Zr2V3Ir (P63/mmc)
functional: HSE06
remark: doubtful: it includes the strain energy of another functional's geometry
enthalpy of formation: -0.48 eV/atom

tetragonal Sr-Mg-Sn compound SrMg₆Sn₂ (P4/mmm, tetragonal)
functional: BEEF-vdW
near-Fermi-level density of states (DOS, window half-width ≈ 0.4 eV): 0.375 states/eV per atom

orthorhombic silver cadmium mercury bromide Ag₄CdHgBr₈ (Amm2, orthorhombic)
functional: LDA
remark: doubtful: it includes the strain energy of another functional's geometry
enthalpy of formation: -0.58 eV/atom

BaAg4As2 (P42/mnm), Se substituting for As, 1 in 8
functional: r2SCAN
near-Fermi-level density of states (DOS, window half-width ≈ 0.4 eV): 0.197 states/eV per atom

C2N2H5Cl (Cmc21), sheet, 2 layers
functional: GW (G0W0@r²SCAN)
remark: doubtful: the result may have an error that comes from the set-up or the analysis
computed energy gap: 8.91 eV

Ca5Mg (P-62m), neutral Mg interstitial, 36-atom cell
functional: r2SCAN
maximum atomic displacement in the host lattice: 0.974 Å

HfSe3 (P21/m), Mg substituting for Hf, 1 in 8
functional: r²SCAN+rVV10
remark: doubtful
substitutional energy: 3.40 eV

alpha-cristobalite O₂Si(001) (P4₁2₁2, tetragonal), 7.0 Å film
functional: N12-SX
computed energy gap: 5.52 eV
experimental value: bulk O2Si (amorphous, fused silica): band gap = 9.0 eV (298 K)

hexagonal Sc-Pd-In compound Sc₃Pd₂In₃ (P-62m, hexagonal)
functional: PET-MAD-S 1.6 (machine-learned potential)
volume per atom: 20.2 Å3/atom

rhombohedral scandium tantalum oxide Sc₆TaO₁₂ (R-3, rhombohedral)
functional: PBEsol
C33: 305.6 GPa
C44: 69.83 GPa
ν_VRH: 0.322
longitudinal sound speed in the polycrystalline material: 7.215 km s⁻¹
polycrystalline transverse sound velocity: 3.699 km s⁻¹
elastic Debye temperature θ_D: 550.3 K

W4Os8GaSn3 (I4/mmm)
functional: PET-OMAD-S (machine-learned potential)
volume per atom: 15.4 Å3/atom

monoclinic strontium hafnium sulfide Sr₂Hf₃S₈ (C2/m, monoclinic), chlorine substitutional on sulfur (site 1 of 3), 1 in 16
functional: PET-MAD-S 1.6 (machine-learned potential)
substitutional energy: -0.12 eV

L10 NiPt (P4/mmm, tetragonal), zinc substitutional on nickel, 1 in 16
functional: SevenNet-l3i5 (machine-learned potential)
substitutional energy: -1.09 eV

hexagonal Fe-Pt compound Fe₃Pt(0001) (P6₃/mmc, hexagonal), 19.2 Å film
functional: SevenNet-0 (machine-learned potential)
surface energy γ: 1.37 J/m2

tetragonal Cd₅S₄Se(100) (I-4, tetragonal), 18.6 Å film
functional: HSE06
avg. NN distance r_NN: 2.493 Å
vertical distance between the film's topmost and bottommost nuclei: 18.41 Å
shortest interatomic distance d_min: 2.329 Å

corundum-type O₃Ti₂ (R-3c, rhombohedral), iridium substitutional on titanium, 1 in 16
functional: GFN1-xTB (tight binding)
near-Fermi-level density of states (DOS, window half-width ≈ 0.4 eV): 1.416 states/eV per atom